Simulation summary

* oxygen vacancy with added NH near the interface of amorphous HfO2 on monolayer WSe2, z = 2.0 Å into amorphous HfO2, with z = 0 at interface 1: TASK (remark: one site in one model; shallow levels aren't counted) stable charge across the gap of monolayer WSe2 0.00 e